Calculated properties

## Be2Si2AsP3 [C2]
r2SCAN results
high-frequency relative permittivity: 8.94
ionic dielectric constant ε_ion: 1.12
refractive index: 2.99
linear birefringence: 0.034
sub-bandgap reflectance: 0.249
electronic polarizability: 23.9 Å³ per formula unit

## Sm2ReO5 [P4/n]
r2SCAN results
high-frequency relative permittivity: 5.03
ionic dielectric constant ε_ion: 13.1
refractive index: 2.24
linear birefringence: 0.001
sub-bandgap reflectance: 0.147
electronic polarizability: 14.7 Å³ per formula unit

## Ba3(AsO4)2 [R-3m]
r2SCAN results
mean Ba on-site force constant: 94 N/m
mean As on-site force constant: 789 N/m
mean O on-site force constant: 229 N/m

## ordered Zr0.25Ti0.75Sb0.5P0.5 [P3m1]
PBEsol+SOC results
Drude plasma frequency in the a direction: 2.2 eV
ωp (E ∥ c): 1.8 eV

## CuMgZnF6 [P42nm]
r2SCAN results
remark: without LO-TO splitting
maximum zone-center phonon frequency (no LO-TO splitting): 534 cm⁻¹

## MgZn2F6 [P42/mnm], holes
r²SCAN+SOC results
maximum PF/τ at 300 K: 28 ×10¹⁰ W/(m K² s)
maximum PF/τ at 600 K: 39 ×10¹⁰ W/(m K² s)
maximum PF/τ at 900 K: 41 ×10¹⁰ W/(m K² s)

## DyAsS [Pnma], electrons
HSE06 results
maximum PF/τ at 300 K: 27 ×10¹⁰ W/(m K² s)
maximum PF/τ at 600 K: 57 ×10¹⁰ W/(m K² s)
maximum PF/τ at 900 K: 83 ×10¹⁰ W/(m K² s)

## CdBeTe2 [I-42d]
r²SCAN+rVV10 results
root-mean-square displacement of Cd along one axis at 0 K: 0.046 Å
root-mean-square displacement of Be along one axis at 0 K: 0.072 Å
root-mean-square displacement of Te along one axis at 0 K: 0.039 Å

## GdAl22O34 [P-1]
r2SCAN results
cell volume per atom: 10.7 Å3/atom

## Fe3Co4Ge2 [P-3m1]
r2SCAN results
pressure derivative of the highest mode frequency: 2.2 cm-1/GPa
mode Grüneisen parameter γ(ω_max): 1.42
min. Grüneisen γ (modes ≥ 50 cm-1): 1.4
B0: 182 GPa

## AgMgIrF6 [P-31c]
r2SCAN results
remark: without LO-TO splitting
maximum zone-center phonon frequency (no LO-TO splitting): 551 cm⁻¹

## GdFeO3-type BiRhO3
r2SCAN results
cell volume per atom: 12.2 Å3/atom

## BaGaGeH [P3m1], electron transport
HSE06+SOC results
thermopower at 300 K for a doping level of 1e+18 cm⁻³: -344 μV K⁻¹
thermopower at 300 K for a doping level of 1e+19 cm⁻³: -222 μV K⁻¹
thermopower at 300 K for a doping level of 1e+20 cm⁻³: -116 μV K⁻¹
thermopower at 300 K for a doping level of 1e+21 cm⁻³: -29 μV K⁻¹

## ordered Ba0.5Sr0.5TiN2 [P4mm], electron transport
HSE06+SOC results
thermopower at 600 K for a doping level of 1e+18 cm⁻³: -525 μV K⁻¹
thermopower at 600 K for a doping level of 1e+19 cm⁻³: -327 μV K⁻¹
thermopower at 600 K for a doping level of 1e+20 cm⁻³: -133 μV K⁻¹

## Cs3Cr2Br9 [P63/mmc], at 300 K
r²SCAN+U+rVV10 results
lattice thermal conductivity (κl) along [100]: 0.50 W/m·K
κL along b: 0.50 W/m·K
κL,c: 0.47 W/m·K

## ordered Ge0.4375Si0.5625 [P1]
r²SCAN+SOC results
remark: The undoped crystal's own electrons and holes change the coefficient by 10 μV/K or more up to 10¹⁹ per cm³ at 900 K, and the second set's often at heavier doping and lower temperature too. Those values hang on the gap, and on giving electrons and holes the same relaxation time. r2SCAN usually makes a gap too narrow. HSE06 gives these bands a gap of 1.00 eV
undoped Seebeck coefficient α at 600 K (scattering rate ∝ DOS): 264 μV K⁻¹
undoped Seebeck coefficient α at 900 K (scattering rate ∝ DOS): 171 μV K⁻¹

## Ag3PSe4 [I-42m], holes
HSE06+SOC results
thermopower at 600 K for a doping level of 1e+18 cm⁻³: 756 μV K⁻¹
thermopower at 600 K for a doping level of 1e+19 cm⁻³: 558 μV K⁻¹
thermopower at 600 K for a doping level of 1e+20 cm⁻³: 361 μV K⁻¹
thermopower at 600 K for a doping level of 1e+21 cm⁻³: 171 μV K⁻¹

## SrPdCd2 [Cmcm]
r2SCAN results
resistivity ρa at T = 300 K: 22 μΩ·cm
ρb(300 K): 35 μΩ·cm
c-axis resistivity at 300 K: 16 μΩ·cm

## V3B2 [P4/mbm]
r2SCAN results
bulk resistivity at room temperature: 9.7 μΩ·cm
measured: resistivity = 19 μΩ cm

## LiCa3SbO6 [R-3c]
r2SCAN results
maximum phonon frequency: 728 cm⁻¹
maximum longitudinal phonon frequency at the Gamma point: 728 cm⁻¹
average phonon frequency: 324 cm⁻¹
Debye temperature from the mean phonon frequency: 621 K
widest phononic band gap: 61 cm⁻¹
zero-point energy: 60.2 meV atom⁻¹

## ordered InSb0.125As0.875 [F-43m]
r²SCAN+rVV10 results
root-mean-square displacement of In along one axis at 0 K: 0.042 Å
root-mean-square displacement of Sb along one axis at 0 K: 0.040 Å
root-mean-square displacement of As along one axis at 0 K: 0.043 Å

## rock-salt PbSe [Fm-3m]
r²SCAN+SOC results
remark: The undoped crystal's own electrons and holes change the coefficient by 10 μV/K or more up to 10¹⁸ per cm³ at 300 K, up to 10¹⁹ at 600 K and up to 10²⁰ at 900 K, and the second set's often at heavier doping and lower temperature too. Those values hang on the gap, and on giving electrons and holes the same relaxation time. r2SCAN usually makes a gap too narrow. HSE06 gives these bands a gap of 0.14 eV
carrier concentration n = p in the undoped material at 300 K: 3.4e+17 per cm³
carrier concentration n = p in the undoped material at 600 K: 2.9e+18 per cm³
carrier concentration n = p in the undoped material at 900 K: 1.1e+19 per cm³

## CuNb2O6 [C2], temp. 300 K
r2SCAN results
lattice component of thermal conductivity (κl): 2.2 W/m·K
isotopically pure lattice thermal conductivity: 2.2 W/m·K
phonon thermal conductivity for a grain size of 100 nm: 2.0 W/m·K
lattice component of thermal diffusivity: 0.76 mm²/s
CV/V: 2.88 MJ/(m³ K)
anharmonic phonon line width in % of frequency (heat-capacity-weighted average): 4.9

## ZnPtIrO6 [P-31c], temp. 600 K
r2SCAN results
lattice thermal conductivity (κl) along [100]: 3.6 W/m·K
κL along b: 3.6 W/m·K
κL,c: 1.9 W/m·K